DFT results

Formula & Symmetry & Theory & Theoretical band gap [eV] \\
\hline
CaLaPdAu & #216 & HSEsol+SOC & 0.00 \\